Simulation summary

[SevenNet-l3i5 (machine-learned potential)] Ba1 Mn1 P2 Se8 (space group P3̄): stiffness matrix element C44 = 6.30 GPa, Hill-averaged Poisson ratio = 0.115, longitudinal sound velocity v_l (polycrystalline) = 1.954 km s⁻¹, transverse wave speed c_T in a polycrystalline solid = 1.289 km s⁻¹, Debye temperature from elastic constants = 140.7 K
[r2SCAN meta-GGA] Y3AgAl3Ge2 (space group P31m), neutral Ge vacancy, 27-atom cell, from the pure elements: energy of formation = 2.29 eV
[HSE12s+SOC] SrSn2Ge2 (space group P-3m1), (11-20) surface, 9.6 Å film: work function = 3.84 eV
[r2SCAN meta-GGA] Ag2 As1 Sb1 Sr1(100) slab (space group P4/nmm), t_film = 9.2 Å: D(E) averaged from about 0.2 eV below to about 0.2 eV above E_F = 0.526 states/eV per atom
[r2SCAN meta-GGA] Pb7 S5 Se2(100) slab (space group P1̄), t_film = 8.2 Å: electron affinity = 3.49 eV
[MACE-MPA-0 (machine-learned potential)] InGaAlAs3 (space group P3m1), neutral Al vacancy, 24-atom cell, from the pure elements: energy of formation = 2.83 eV
[DD-RSH-CAM] magnesium orthosilicate (space group Fd3̄m), Te substituting for Mg, on 1 of 8 sublattice sites: calculated max. energy gap near E_F = 5.761 eV, calculated HOMO-LUMO energy gap ΔE_HL = 5.761 eV; vs experiment: undoped Mg2SiO4 (forsterite, Pnma): band gap 8.7 eV (300 K, normal-incidence specular reflectance)
[DFT (PBEsol)] cubic antiperovskite Ca₃GeO, Ti substituting for Ca, on 1 of 24 sublattice sites (remark: doubtful: the moment doesn't fit the electron count, so bands are partly filled on this k-mesh): cell spin magnetic moment = 1.746 Bohr magnetons, highest spin moment of any atom = 1.165 Bohr magnetons